crystal  space group  theory  shear modulus (Hill average) [GPa]  Young's modulus (Hill average) [GPa]  Poisson's ratio (Hill average)  longitudinal speed of sound in a polycrystal [km/s]  transverse speed of sound in a polycrystal [km/s]  elastic Debye temperature [K]
Ta6CN5  P2/m, No. 10  PET-MAD-S 1.6 (machine-learned potential)  90.84  244.1  0.344  5.053  2.466  372.9